Computed values

formula, space group, functional, result
LaFeSi, P4/nmm, r2SCAN, magnetic moment per atom 0.00 μB per atom
YPt5Al2, I4/mmm, r2SCAN, D_calc 14.70 g/cm^3; formation energy with respect to competing phases -43 meV/atom; cohesive energy E_c 6.10 eV per atom; N(E_F) 0.20 per eV per atom